Cu₂LaMg₆ (P4/mmm, No. 123) by LDA (remark: doubtful: the k-mesh, or the interpolation on it, may be too coarse) => density of states within about 0.4 eV of the Fermi energy 0.573 states/eV per atom
CuTi₃Hf₃Te₂ (P-62m, No. 189) by r2SCAN => atomic volume 19.4 Å³/atom
ordered HfSe₁.₄Te₀.₆ (Cm, No. 8), neutral Te self-interstitial (Teᵢ), 30-atom cell, chemical potentials of the pure elements by HSE06+D3(BJ) (remark: doubtful: it includes the strain energy of another functional's geometry) => defect formation energy 1.65 eV
A15 AuTa₃, Ta-site Mn (MnTa), 1 out of 24 by r2SCAN => substitution energy E_sub -0.01 eV
In₂ScCu₃O₆ (C2/m, No. 12) by HSE06 => mass density 5.777 g cm⁻³, mean distance to the closest neighbouring atom 1.918 Å, lattice constant a 5.690 Å, unit-cell edge length b 9.856 Å, unit-cell parameter c 6.058 Å, interaxial angle β in the conventional cell 108.2 °
TiZr₂NaF₁₁ (C2/m, No. 12), F-site O (OF) (site 1 of 5), 1 out of 22 by r2SCAN => total spin magnetic moment of the cell 3 Bohr magnetons, maximum local spin moment 1.137 Bohr magnetons
Ru₂O₅ (C2/c, No. 15), O-site C (CO) (site 3 of 3), 1 out of 20 by PBEsol => substitution energy E_sub 4.46 eV
Bi₂GaZr₆ (P-62m, No. 189), (10-10) slab, 13.3 Å thick layer by HSE06 => density of states within about 0.2 eV of the Fermi energy 0.598 states/eV per atom
IrKS₂ (P-3m1, No. 164), (11-20) slab, 3.7 Å thick layer by optB88-vdW => E_vac − E_VBM 3.23 eV
Pd₆BaGe₄ (P-6m2, No. 187), Ge-site Si (SiGe) (9-fold site), 1 out of 12 by r2SCAN => density of states within about 0.4 eV of the Fermi energy 0.413 states/eV per atom
AgSr₄ (I4/m, No. 87) by HSE03 => density of states within about 0.2 eV of the Fermi energy 1.073 states/eV per atom
Zn₁₃Fe (C2/m, No. 12) by r2SCAN => density of states within about 0.4 eV of the Fermi energy 0.269 states/eV per atom
PdRh₆Ir (P4/mmm, No. 123) by HSE06 => density of states within about 0.4 eV of the Fermi energy 0.882 states/eV per atom
ordered AgAl₀.₂₅Ga₀.₇₅S₂ (C2, No. 5) by HSE06 => atomic volume 21.6 Å³/atom
stannite ZnCu₂SiTe₄ (I-42m, No. 121), Zn-site Ge (GeZn), 1 out of 4 by r2SCAN+rVV10 => substitution energy E_sub 1.90 eV
Ru₄TiGe₃ (Pmmm, No. 47) by mBEEF => atomic volume 13.5 Å³/atom
NiCoCuS₄ (Imma, No. 74), neutral Cu-on-Ni antisite defect (CuNi), 28-atom cell, chemical potentials of the pure elements by MACE-MPA-0 (machine-learned potential) => defect formation energy 1.17 eV
Al₆Ni (R-3, No. 148), (11-20) slab, 11.0 Å thick layer by EAM (force field) => E_surf 1.15 J/m2
Ir3Ni4 (I4/mmm), Ru substituting for Ir (next to 8 Ir and 4 Ni), 1 in 15 by r2SCAN => density of states within about 0.4 eV of the Fermi energy 1.421 states/eV per atom
MnKRb₂F₆ (I4/m, No. 87), F-site S (SF) (4-fold site), 1 out of 18 by r2SCAN => total spin magnetic moment of the cell 11 Bohr magnetons, maximum local spin moment 3.424 Bohr magnetons
SnV₂HfS₈ (Pm, No. 6) by HISS => total magnetic moment per atom 0.17 μB per atom
WNb₅ (Cmmm, No. 65), neutral Nb-site vacancy (VNb) (next to 4 Nb and 4 W), 24-atom simulation cell, W-rich chemical potentials by r2SCAN => defect formation energy 3.78 eV
NiCo₂Rh (I4/mmm, No. 139), (100) slab, 5.4 Å thick layer by PBEsol => density of states within about 0.2 eV of the Fermi energy 1.637 states/eV per atom, spin polarization near E_F -73.53 %, maximum local spin moment 2.052 Bohr magnetons
Hf2Zr2NbN5 (Imm2) by r2SCAN => elastic-constant Debye temperature T_D 573.8 K